* W(110) (bare) against a-Si3N4 terminated by NH2 at 4.3 per nm² and NH at 4.3 per nm², initial uptake of WCl5 after the inhibitor acetylacetone (enol) (100 Pa; a layer with a one-molecule gap in each cell wherever it stays), at 10 Pa precursor: transition-state theory on r²SCAN+rVV10 (no better than guessing on published processes) (remark: this method missed its lab check on sticking probabilities; first steps on ideal surfaces, not a film's selectivity; one patch of a glass that a learned potential made; the slab has a lower form; this approach missed its lab check on selectivity; uptake on W(110) may be too high) log10(R_W(110)/R_Si3N4) for uptake at 250 °C 0.0, log10(R_W(110)/R_Si3N4) for uptake at 400 °C 0.0, log10(R_W(110)/R_Si3N4) for uptake at 550 °C 7.9